Ga3PAs2 (Cc); r2SCAN meta-GGA; volume 21.9 Å³/atom
chalcopyrite ZnSiP2 (I-42d), Cl substituting for P, 1 in 16; DFT (PBEsol); substitution energy 1.35 eV
YHfNi2Al4 (Amm2); DFT (PBEsol); lowest optical phonon at the zone centre (negative if imaginary) 113.2 cm⁻¹
Y2LuAlO6 (R-3), H_i⁰ center, relative to the pure elements, supercell of 30 atoms; DFT-LDA (remark: doubtful: it includes the strain energy of another functional's geometry); formation energy 2.63 eV
Mg3ZrPt2 (Pmc21), V_Mg⁰ center (next to 6 Mg, 4 Pt and 2 Zr), 24-atom supercell; DFT (PBEsol); density of states within about 0.4 eV of the Fermi level 0.541 states/eV per atom
Sc3In2GaN6 (P-3m1), C substituting for N (next to 3 Ga and 3 In), 1 in 18; DFT (PBEsol) (remark: doubtful: the moment doesn't fit the electron count, so bands are partly filled on this k-mesh); net spin moment of the cell 0.889 μB; largest spin moment on one atom 0.281 μB
CoAuAgSn2 (P3m1), (11-20) face, t_film = 8.7 Å; DFT-LDA (remark: doubtful: it includes the strain energy of another functional's geometry); surface energy 1.12 J/m2
InAu2Sb (Pm); r2SCAN meta-GGA; density of states within about 0.4 eV of the Fermi level 0.382 states/eV per atom
Ta3W3Mo (Cm), V_Ta⁰ center (site 3 of 3), relative to the pure elements, supercell of 28 atoms; LAK (remark: doubtful: it includes the strain energy of another functional's geometry); formation energy 3.54 eV
Ga3Al2B3P8 (P222), V_P⁰ center (next to 1 B), 32-atom supercell; DFT-LDA (remark: doubtful); net spin moment of the cell 0.000 μB; largest spin moment on one atom 0.000 μB
Ca3Ir4Si4 (I-42m), Cu_Ir center, 1 out of 12; HSE06 hybrid DFT; substitution energy 1.41 eV
ordered W0.5Mo0.5Se2 (R3m), W_Mo⁰ center, relative to the pure elements, supercell of 24 atoms; PET-OMat-S (machine-learned potential) (remark: doubtful: it includes the strain energy of another functional's geometry); formation energy 0.41 eV
Cs3BP2 (C2/c), (110) face, t_film = 13.2 Å; DFT-LDA; ionization energy 2.19 eV
orthorhombic LaLuO3, Ti_Lu center, 1 out of 8; DD-RSH-CAM; theoretical gap between filled and empty levels 5.084 eV; net spin moment of the cell 1 μB; largest spin moment on one atom 0.788 μB
Ag2InBS4 (I-4), (100) face, t_film = 5.5 Å; HISS; theoretical band gap 2.54 eV
Sc6MnZnN2 (R32); HSE06 hybrid DFT; theoretical band gap 0.00 eV
RbTiSe2, (001)-oriented film, approximately 8 Å thick, indexed in the ordered unit cell, with Te on the outermost Se sites; DFT (PBEsol); ionization energy 4.23 eV
Y2CF2 (P-3m1); r2SCAN meta-GGA; formation energy -2.74 eV/atom
Ag2SnSeTe2 (Cm), Cd_Ag center, 1 out of 12; DFT (PBEsol); lattice constant a 7.604 Å; lattice constant b 13.32 Å; lattice constant c 7.300 Å; mean distance from the doped site to its 4 nearest neighbours 2.784 Å; change in volume per atom 0.933 %
Ti3Ir (Fm-3m), V_Ir⁰ center, 32-atom supercell, Ir-rich conditions; DFT (PBEsol); formation energy 5.36 eV
Li4SrBi2 (R-3m), (10-10) face, t_film = 6.9 Å; r2SCAN meta-GGA (remark: doubtful); work function 3.03 eV
Sc4Pd2Ag, (0001)-oriented film, approximately 15 Å thick, indexed in the ordered unit cell, with Zr on the outermost Sc sites; HSE06 hybrid DFT; density of states within about 0.2 eV of the Fermi level 0.695 states/eV per atom
ordered Hf1.5Zr0.5N (P-3m1), Mo_Zr center, 1 out of 6; BEEF-vdW; density of states within about 0.4 eV of the Fermi level 0.643 states/eV per atom
BaGa2Ge2 (Cmcm), (100) surface, 8.8 Å film; DFT (PBEsol); surface energy 0.73 J/m2
Y2CoNiSn (Pm); HSE06 hybrid DFT; theoretical band gap 0.00 eV
NiAl2O4 (Fd-3m), Co_Ni center, 25% Co doping; GAM (remark: doubtful: the cells may differ in a second way, such as a distortion that only some of them made, so their differences needn't come from the stated change); density of states within about 0.4 eV of the Fermi level 0.430 states/eV per atom
Pd3In (Pm-3m), Sn substituting for In, 1 in 8; r2SCAN meta-GGA; lattice constant a 3.999 Å; mean distance from the doped site to its 12 nearest neighbours 2.820 Å; change in volume per atom 0.011 %
Sr3Mg2Au4Ga2 (P-3m1), neutral Sr vacancy (next to 6 Au and 6 Ga), 44-atom cell; optB88-vdW; density of states within about 0.4 eV of the Fermi level 0.515 states/eV per atom
CaLa2O4 (Fd-3m); HSE06 hybrid DFT; theoretical widest gap near the Fermi level 5.287 eV; theoretical gap between filled and empty levels 5.287 eV
Al2AsSb (P3m1), (11-20) surface, 8.3 Å film; HSE12 (remark: doubtful: it includes the strain energy of another functional's geometry); surface energy 0.58 J/m2
MnGa2O4 (C2/m), (010) face, t_film = 6.0 Å; DFT (PBEsol) (remark: not the ground state); largest spin moment on one atom 4.191 μB
NbRhCoGa (I-4m2); DFT (PBEsol); density of states within about 0.4 eV of the Fermi level 0.591 states/eV per atom; shear modulus (Hill average) 69.84 GPa; Young's modulus (Hill average) 190.1 GPa; elastic constant C11 267.8 GPa; elastic constant C12 219.8 GPa; elastic constant C13 185.4 GPa